Computed values

- RP-structured Sr5Ti4O13, (001) film at -3% biaxial strain, space group Ccce: DFT (PBEsol) (remark: not checked against measurements) strain energy relative to the stress-free cell 469.8 meV per formula unit, mean in-plane stress (positive if tensile) -9.2 GPa
- anatase modification of TiO2, I41/amd film in (001) orientation, strained -3% along both in-plane directions: DFT-LDA (remark: not checked against measurements; its symmetry isn't settled) strain energy relative to the stress-free cell 53.8 meV per formula unit, mean in-plane stress (positive if tensile) -8.4 GPa
- Ba-doped SrTiO3 perovskite (1 Ba replacing Sr per 4 f.u.), Pm phase, (111) thin film with +2% in-plane biaxial strain: DFT-LDA (remark: not checked against measurements; for one orientation of the dopants; its symmetry isn't settled) strain energy relative to the stress-free cell 50.2 meV per formula unit, mean in-plane stress (positive if tensile) 6.5 GPa
- perovskite-type CaHfO3, P21/m film in (001) orientation, strained -2% along both in-plane directions: DFT-LDA (remark: not checked against measurements) strain energy relative to the stress-free cell 55.4 meV per formula unit, mean in-plane stress (positive if tensile) -7.5 GPa
- rutile TiO2 with 1 Al for Ti and 1 F for O in 8 formula units, lowest arrangement found, (110) film at 0% biaxial strain, space group Cm: DFT-LDA (remark: not checked against measurements) strain energy relative to the stress-free cell 0.0 meV per formula unit, mean in-plane stress (positive if tensile) 0.0 GPa
- perovskite-type SrTiO3, monoclinic Cm-phase film, (110) orientation, biaxial strain of -1%: DFT (PBEsol) (remark: not checked against measurements; its symmetry isn't settled) strain energy relative to the stress-free cell 9.4 meV per formula unit, mean in-plane stress (positive if tensile) -2.9 GPa
- perovskite-type BaZrO3, (001) film at +1% biaxial strain, space group Fmmm: DFT (PBEsol) (remark: not checked against measurements; its symmetry isn't settled) strain energy relative to the stress-free cell 13.8 meV per formula unit, mean in-plane stress (positive if tensile) 3.1 GPa